First-principles data

compound, space group, system, functional, result
orthorhombic LiAlSi2O6, C222, "Hg_Al center, 1 of 4 replaced", WC, calculated widest band gap in the vicinity of the Fermi level 3.639 eV; calculated ε(lowest unoccupied) − ε(highest occupied) 0.295 eV
HfTaS2Te2, P3m1, -, LDA, D(E) averaged from about 0.4 eV below to about 0.4 eV above EF 0.462 states/eV per atom